1. SiTe2 (space group P21/c): HSE theoretical E_gap 1.40 eV
2. Ti2IrZn2 (space group Cmmm): r²SCAN bare plasma frequency ω_pl 3.94 eV, √⟨v_F²⟩ 3.98 ×10⁵ m/s, electrical resistivity times electron MFP 13.6 ×10⁻¹⁶ Ω m², ħω_p,min 2.90 eV, maximum plasma energy ħω_p 4.43 eV, product of bulk resistivity and mean free path (ρ_0λ) along the optimal axis 10.5 ×10⁻¹⁶ Ω m²